CCSD(T)//ωB97X-D3(BJ) predicts that cleavage of the TiCl(NH3)–Cl bond in gas-phase TiCl2(NH3) (remark: not checked against measurements; a ground state's spin is unsure) has a bond dissociation energy at 0 K of 5.35 eV.
ωB97M-V//ωB97X-D3(BJ) gives the gas-phase dissociation HfH(NMe2)3 → Hf(NMe2)3 + H (remark: not checked against measurements) a bond dissociation energy at 0 K of 3.64 eV.
CCSD(T)//ωB97X-D3(BJ) gives the gas-phase dissociation SiF3(NEtMe) → SiF2(NEtMe) + F (remark: not checked against measurements) a bond dissociation energy at 0 K of 7.05 eV.
B2GP-PLYP-D3(BJ)//ωB97X-D3(BJ) predicts that the gas-phase dissociation Ir(hfac)(C2H4) → Ir(hfac) + C2H4 (hfac: hexafluoroacetylacetonato) (remark: not checked against measurements) has a bond dissociation energy at 0 K of 2.55 eV.
PBE0-D3(BJ)//ωB97X-D3(BJ) gives cleavage of the GeH2Cl–F bond in gas-phase GeH2FCl (remark: not checked against measurements) a bond dissociation energy at 0 K of 5.21 eV.
r2SCAN-D4//ωB97X-D3(BJ) predicts that the MoCl5 + OH dissociation channel of the isolated MoCl5(OH) molecule (remark: not checked against measurements) has a bond dissociation energy at 0 K of 2.22 eV.
PBE0-D3(BJ)//ωB97X-D3(BJ) gives the gas-phase dissociation AlH(SMe) → AlH + SMe (remark: not checked against measurements) a bond dissociation energy at 0 K of 2.51 eV.
ωB97M-V//ωB97X-D3(BJ) gives the gas-phase dissociation As(vinyl)3 → As(vinyl)2 + C2H3 (remark: not checked against measurements) a bond dissociation energy at 0 K of 2.85 eV.
r2SCAN-D4//ωB97X-D3(BJ) gives the InCl2 + NH3 dissociation channel of the isolated InCl2(NH3) molecule (remark: not checked against measurements) a bond dissociation energy at 0 K of 0.91 eV.
PBE0-D3(BJ)//ωB97X-D3(BJ) predicts that the gas-phase dissociation Mo(NtBu)(NMe2) → Mo(NMe2) + NtBu (remark: not checked against measurements) has a bond dissociation energy at 0 K of 4.56 eV.
CCSD(T)//ωB97X-D3(BJ) gives the gas-phase dissociation MoO2Cl2 → MoO2Cl + Cl (remark: not checked against measurements; some of this molecule's thresholds have a large triples correction) a bond dissociation energy at 0 K of 4.19 eV.
ωB97M-V//ωB97X-D3(BJ) gives the gas-phase dissociation ZnCpMe → ZnCp + CH3 (remark: not checked against measurements) a bond dissociation energy at 0 K of 3.09 eV.
r2SCAN-D4//ωB97X-D3(BJ) predicts that the gas-phase dissociation LaCl3(OMe2) → LaCl2(OMe2) + Cl (remark: not checked against measurements) has a bond dissociation energy at 0 K of 5.50 eV.
CCSD(T)//ωB97X-D3(BJ) predicts that the MoOCl + OH dissociation channel of the isolated MoOCl(OH) molecule (remark: not checked against measurements; some of this molecule's thresholds have a large triples correction) has a bond dissociation energy at 0 K of 4.55 eV.
CCSD(T)//ωB97X-D3(BJ) predicts that cleavage of the Si(OH)2–H bond in gas-phase SiH(OH)2 (remark: not checked against measurements) has a bond dissociation energy at 0 K of 1.70 eV.
PBE0-D3(BJ)//ωB97X-D3(BJ) predicts that the gas-phase dissociation MgH(tBu) → Mg(tBu) + H (remark: not checked against measurements) has a bond dissociation energy at 0 K of 2.64 eV.